DFT results

ZrTi3Se8, neutral Zr-on-Ti antisite in a sheet, 36-atom cell by DFT-r2SCAN → height between the outermost atoms 3.162 Å, mean outward shift of the defect site's first shell of neighbours 0.102 Å, largest shift of a host atom 0.106 Å
HBiSe2O6 in Cmc2_1, No. 36, sheet, 3 layers thick by rVV10 → height between the outermost atoms 23.41 Å, mean spacing of the layers 8.779 Å
H2CoO2 in P-3m1, sheet, 4 layers by r2SCAN+rVV10 → height between the outermost atoms 17.65 Å, mean spacing of the layers 4.538 Å
CdAt2, neutral point defect At_{Cd} in a sheet, 36-atom supercell by DFT-r2SCAN → height between the outermost atoms 3.850 Å, mean outward shift of the defect site's first shell of neighbours 0.336 Å, largest shift of a host atom 0.344 Å
AgBrCl, neutral point defect V_{Cl} in a sheet, 36-atom supercell by DFT-r2SCAN → height between the outermost atoms 3.537 Å, mean outward shift of the defect site's first shell of neighbours 0.304 Å, largest shift of a host atom 0.415 Å
CuGeO3, neutral Cu vacancy in a sheet, 30-atom cell by DFT-r2SCAN (remark: not the ground state) → height between the outermost atoms 6.307 Å, mean outward shift of the defect site's first shell of neighbours 0.165 Å, largest shift of a host atom 0.280 Å
CuC3NH4I, neutral point defect V_{H} (site 4 of 4) in a sheet, 40-atom supercell by DFT-r2SCAN → height between the outermost atoms 5.415 Å, mean outward shift of the defect site's first shell of neighbours 0.009 Å, largest shift of a host atom 1.762 Å
ordered In0.25Ga0.75Se0.75S0.25, neutral point defect Ga_{In} in a sheet, 32-atom supercell by DFT-r2SCAN → height between the outermost atoms 5.087 Å, mean outward shift of the defect site's first shell of neighbours -0.160 Å, largest shift of a host atom 0.175 Å
H4Al2Si2O9 in P1, sheet, 2 layers by r2SCAN+D3(BJ) → height between the outermost atoms 12.33 Å, mean spacing of the layers 7.072 Å
SnH2F2 in P21, sheet, 1 layer by rVV10 → height between the outermost atoms 6.589 Å
Be2H3BO5 in P1, sheet, 3 layers by r2SCAN+D3(BJ) → height between the outermost atoms 15.88 Å, mean spacing of the layers 5.284 Å
BiSbTe3, neutral Te-on-Bi antisite in a sheet, 20-atom cell by DFT-r2SCAN → height between the outermost atoms 7.654 Å, mean outward shift of the defect site's first shell of neighbours 0.049 Å, largest shift of a host atom 0.503 Å
MnCrSe4, neutral point defect V_{Mn} in a sheet, 36-atom supercell by DFT-r2SCAN → height between the outermost atoms 2.975 Å, mean outward shift of the defect site's first shell of neighbours -0.049 Å, largest shift of a host atom 0.104 Å
CrV, (010) film, slab thickness ca. 10 Å, Miller indices {110} in the underlying cubic lattice, Fe substitution at the outermost Cr positions by DFT-PBEsol (remark: doubtful) → height between the outermost atoms 8.433 Å
BiSeBr, neutral point defect V_{Se} in a sheet, 36-atom supercell by DFT-HSE06 → height between the outermost atoms 3.418 Å, mean outward shift of the defect site's first shell of neighbours -0.155 Å, largest shift of a host atom 0.173 Å
ordered Hf0.75Zr0.25S0.5Se1.5, neutral point defect V_{Hf} (site 3 of 3) in a sheet, 36-atom supercell by DFT-r2SCAN → height between the outermost atoms 3.356 Å, mean outward shift of the defect site's first shell of neighbours -0.327 Å, largest shift of a host atom 2.177 Å
Mo2S2SeTe, As substituting for S (site 2 of 2) in a sheet, 12.5% As by DFT-r2SCAN → height between the outermost atoms 3.640 Å, mean distance from the doped site to its 3 nearest neighbours 2.501 Å, change in area per atom 1.476 %
HfSeHBr, neutral point defect V_{Hf} in a sheet, 36-atom supercell by DFT-HSE06 → height between the outermost atoms 3.835 Å, mean outward shift of the defect site's first shell of neighbours 0.046 Å, largest shift of a host atom 0.590 Å
MnTaTe2, neutral point defect V_{Mn} in a sheet, 32-atom supercell by DFT-PBEsol → height between the outermost atoms 4.701 Å, largest shift of a host atom 0.368 Å
Mo2WSe6, neutral point defect Se_{Mo} (site 1 of 2) in a sheet, 27-atom supercell by DFT-PBEsol → height between the outermost atoms 3.474 Å, mean outward shift of the defect site's first shell of neighbours 0.115 Å, largest shift of a host atom 0.195 Å
KC2N5H4O6 in P1, No. 1, sheet, 2 layers thick by HSE06+D3 → height between the outermost atoms 11.09 Å, mean spacing of the layers 5.319 Å
In2ZnS4, neutral point defect V_{S} (next to 3 Zn) in a sheet, 28-atom supercell by DFT-PBEsol → height between the outermost atoms 9.598 Å, mean outward shift of the defect site's first shell of neighbours 0.577 Å, largest shift of a host atom 0.640 Å
PtHfSe2Te2, neutral point defect V_{Hf} in a sheet, 36-atom supercell by DFT-r2SCAN → height between the outermost atoms 3.484 Å, mean outward shift of the defect site's first shell of neighbours -0.144 Å, largest shift of a host atom 1.095 Å
NbS2H in R3m, No. 160, sheet, 4 layers thick by HSE06+D3 → height between the outermost atoms 22.30 Å, mean spacing of the layers 6.353 Å
Pd2Se3, neutral point defect Se_{Pd} in a sheet, 20-atom supercell by DFT-r2SCAN → height between the outermost atoms 4.002 Å, mean outward shift of the defect site's first shell of neighbours 0.174 Å, largest shift of a host atom 0.227 Å
Hf3TaSe8, neutral Ta-on-Hf antisite (site 2 of 2) in a sheet, 36-atom cell by DFT-r2SCAN → height between the outermost atoms 3.289 Å, mean outward shift of the defect site's first shell of neighbours -0.059 Å, largest shift of a host atom 0.301 Å
ordered In0.875Ga0.125Se, neutral point defect V_{In} (site 1 of 3) in a sheet, 32-atom supercell by DFT-r2SCAN → height between the outermost atoms 6.168 Å, mean outward shift of the defect site's first shell of neighbours -0.599 Å, largest shift of a host atom 1.446 Å
BiSbSeTe2, Br substituting for Te (next to 3 Bi) in a sheet, 25% Br by DFT-r2SCAN → height between the outermost atoms 6.928 Å, mean distance from the doped site to its 3 nearest neighbours 3.066 Å, change in area per atom 4.432 %
ZrCl, neutral Cl vacancy in a sheet, 36-atom cell by DFT-r2SCAN → height between the outermost atoms 6.135 Å, mean outward shift of the defect site's first shell of neighbours 0.013 Å, largest shift of a host atom 0.050 Å
ordered Ga0.5Al0.5Se, point defect Bi_{Se} (next to 3 Ga) in a sheet, with 5.56% bismuth by DFT-r2SCAN → height between the outermost atoms 5.359 Å, mean distance from the doped site to its 3 nearest neighbours 2.757 Å, change in area per atom 0.326 %
GaBNP, neutral point defect V_{N} in a sheet, 32-atom supercell by DFT-PBEsol → height between the outermost atoms 3.376 Å, largest shift of a host atom 0.310 Å
VSe2H, neutral point defect Vac_{H} in a sheet, 48-atom supercell by DFT-r2SCAN → height between the outermost atoms 3.378 Å, mean outward shift of the defect site's first shell of neighbours 0.089 Å, largest shift of a host atom 0.089 Å